Within TM, the (001) face of SrCuS2 (space group #63) (film 9.0 angstroms in thickness) (remark: doubtful: it includes the strain energy of another functional's geometry) is found to have a surface formation energy of 0.7 J/m2. The (100) surface of MgHg2Te3 (space group Cmc21) (6.9 Å film) was studied in r²SCAN+SOC (remark: doubtful: it includes the strain energy of another functional's geometry), where its surface formation energy equals 0.1 J/m2. The (110) face of CaMgAu2 (space group #123) (film 9.7 angstroms in thickness) was studied in r2SCAN, where its surface formation energy equals 0.7 J/m2. Within HSE06, the (100) face of Sr3Ga4 (space group #71) (film 6.4 angstroms in thickness) (remark: doubtful: it includes the strain energy of another functional's geometry) is found to have a surface formation energy of 0.8 J/m2. The (10-10) face of NaSrBi (space group #189) (film 14.4 angstroms in thickness) was studied in HSE06, where its surface formation energy equals 0.6 J/m2. Within PBEsol, the (10-10) surface of V2Fe3Si (space group P63/mmc) (8.0 Å film) (remark: doubtful) is found to have a surface formation energy of 3.1 J/m2. Within HISS+SOC, the (100) face of RhSbO4 (space group #109) (film 9.8 angstroms in thickness) (remark: doubtful: it includes the strain energy of another functional's geometry) is found to have a surface formation energy of 1.6 J/m2. Within HSE06, the (10-10) face of ScPd4Ga2Al (space group #166) (film 6.3 angstroms in thickness) (remark: doubtful: it includes the strain energy of another functional's geometry) is found to have a surface formation energy of 1.4 J/m2. Within r2SCAN, the (010) face of Tl2ZrSe3 (space group #11) (film 4.0 angstroms in thickness) is found to have a surface formation energy of 0.3 J/m2. Within r²SCAN+SOC, the (001) face of HfAs (space group #63) (film 4.4 angstroms in thickness) is found to have a surface formation energy of 1.3 J/m2. The (110) face of Ta2NbWC4 (space group #99) (film 6.6 angstroms in thickness) was studied in HSE06 (remark: doubtful: it includes the strain energy of another functional's geometry), where its surface formation energy equals 1.6 J/m2. The (10-10) face of CaSn2Te3 (space group #164) (film 7.7 angstroms in thickness) was studied in r2SCAN, where its surface formation energy equals 0.4 J/m2.